cubic SrTiO3 [Pm-3m] / PBEsol / computed band gap 1.88 eV; vs experiment: band gap 3.2 eV (cubic perovskite)
Ca₂IN [R-3m, No. 166], uniaxially strained by -1% along [11-20] / r2SCAN+D4 / computed band gap 2.63 eV
ordered CdTe₀.₅Se₀.₅ [Cm, No. 8], uniaxially strained by +1.5% along [010] / HSE06@PBE / computed band gap 1.14 eV
HfSn3O8 [Cmmm] / PBE / computed band gap 1.62 eV
KNaCr2Se4 [C2/m], spins alternating (010) planes / HSEsol / computed band gap 1.52 eV
BiGaInP [R3m, No. 160] / PBE+D3(BJ) / computed band gap 0.00 eV
N₂OTi₂ [Cmc2₁, No. 36] / PBEsol / computed band gap 2.12 eV
Pd4SiGe [P-6m2], at 6 GPa / PBE / computed band gap 0.00 eV
ordered Hf₀.₅Zr₀.₅O₂ [I4₁/a, No. 88] / HSE06@PBE / computed band gap 6.31 eV
Na3GaF6 [Fm-3m], on the lattice of Na3InF6 / AM05 / computed band gap 5.17 eV
BaBrI, sheet / PBEsol / computed band gap 4.43 eV
Au₂CuSn₃ [C2/m, No. 12], (001) in-plane biaxial strain of +1.5%, no out-of-plane cell relaxation / PBE / computed band gap 0.00 eV